Q: What does DFT-LDA give for In2PSb (I-42d, no. 122)?
A: The cell volume per atom is 28.9 Å^3/atom.

Q: What does GGA-PBEsol give for GaIn3As2PSb (Pm, no. 6)?
A: The bulk elastic modulus is 55 GPa.

Task: estimate the HSE06 hybrid DFT result for Zr2ZnGa (P4/mmm).
Answer: average DOS within approximately ±0.2 eV of the Fermi level 0.697 states/eV per atom and average Fermi velocity 3.675 10⁵ m/s

Task: estimate the r2SCAN+D3(BJ)-ATM result for Rb3K3Te2F2 (Fmmm, no. 69).
Answer: ΔEf -1.95 eV atom⁻¹

Q: What does HLE16 give for Ag3AuTeSe (R3, no. 146)?
A: The average electron effective mass is 0.19 m_e.

Task: estimate the MACE-MPA-0 (machine-learned potential) result for ZnTl2SnAs4 (I-42m, no. 121).
Answer: single-crystal elastic constant C44 21.95 GPa, Poisson's ratio from the Hill-averaged bulk and shear moduli 0.354, longitudinal sound speed in the polycrystalline material 3.352 km/s, vt (polycrystal) 1.591 km/s and Debye temperature (elastic) 174.1 K

Q: What does HSE06 hybrid DFT give for Na2SrGeI6 (R3) (remark: doubtful: it includes the strain energy of another functional's geometry)?
A: The ΔEf is -1.27 eV atom⁻¹.

Q: What does PET-OMAD-S (machine-learned potential) give for PdNiGe (P4/nmm, no. 129)?
A: The cell volume per atom is 13.3 Å^3/atom.

Q: What does r2SCAN meta-GGA give for AgSc3As2Se2 (P-4m2, no. 115) (remark: without LO-TO splitting)?
A: The highest Γ-point phonon frequency is 290 cm^-1.

Task: estimate the HSE06 hybrid DFT result for WNi2 (Immm, no. 71).
Answer: average DOS within approximately ±0.2 eV of the Fermi level 0.395 states/eV per atom, average Fermi velocity 6.241 10⁵ m/s, modulus of rigidity (Hill average) 116.8 GPa, isotropic Young's modulus in the Voigt–Reuss–Hill (VRH) scheme 307.4 GPa, Poisson's ratio from the Hill-averaged bulk and shear moduli 0.316 and longitudinal sound speed in the polycrystalline material 5.597 km/s

Task: estimate the PBEsol+D3 result for MgPb3O4 (P-43m, no. 215).
Answer: hole eff. mass (directional harmonic avg.) 1.012 m_e

Task: estimate the r2SCAN meta-GGA result for Co3N (tricobalt nitride) (P6322, no. 182) (+0.75% uniaxial strain along [0001]) (remark: without LO-TO splitting).
Answer: highest Γ-point phonon frequency 551 cm^-1

Q: What does PET-OMAD-S (machine-learned potential) give for SrAgI3Br3 (P1)?
A: The max. Γ phonon freq. (computed cell) is 180.0 cm^-1.

Task: estimate the r2SCAN meta-GGA result for HfCrN (P4/nmm).
Answer: cell volume per atom 11.8 Å^3/atom

Q: What does MACE-MPA-0 (machine-learned potential) give for BaSrGa4O8 (P-31m, no. 162)?
A: The bulk elastic modulus is 87 GPa.

Q: What does GGA-PBEsol give for Nb3IrPd2 (P4/mmm, no. 123) (remark: without LO-TO splitting)?
A: The highest Γ-point phonon frequency is 228 cm^-1.

Q: What does MS-PBEl give for Zr2TaIn (P4/mmm, no. 123)?
A: The ΔEf is -0.17 eV atom⁻¹.

Q: What does r2SCAN meta-GGA give for Be (beryllium) (P63/mmc, no. 194) (+1.8% shear strain between [0001] and [11-20])?
A: The electron-phonon resistivity at 300 K is 3.3 μΩ cm.
Experimentally, unstrained Be (α hcp, P63/mmc) has a resistivity of 4 μΩ cm (293 K).

Q: What does r2SCAN meta-GGA give for GeSiC2 (R3m, no. 160) (+0.5% uniaxial strain along [0001])?
A: The total energy per atom referenced to zero strain is 0.403 meV per atom and the σ_uniaxial (tensile > 0) is 2.337 GPa.

Q: What does GAM give for LaYFe2Ge2Si4 (Amm2) (on the lattice of LaYRu2Ge2Si4)?
A: The average DOS within approximately ±0.2 eV of the Fermi level is 0.467 states/eV per atom.

Task: estimate the r2SCAN meta-GGA result for Mg2ZnO3 (I4/mmm) (+2.4% uniaxial strain along [110], other dimensions held).
Answer: computed energy gap 3.05 eV

Q: What does revTPSS give for L10 VIr (P4/mmm, no. 123) (-0.5% biaxial strain in the (100) plane)?
A: The average DOS within approximately ±0.2 eV of the Fermi level is 1.046 states/eV per atom, the average Fermi velocity is 4.558 10⁵ m/s, the total energy per atom referenced to zero strain is 1.447 meV per atom and the avg. in-plane stress (+ = tension) is -3.161 GPa.

Task: estimate the DFT-LDA result for ReNi8 (I4/mmm).
Answer: average DOS within approximately ±0.2 eV of the Fermi level 1.158 states/eV per atom

Task: estimate the GW (G0W0@r2SCAN) result for Mg2GeSiN4 (I-4, no. 82).
Answer: computed energy gap 5.08 eV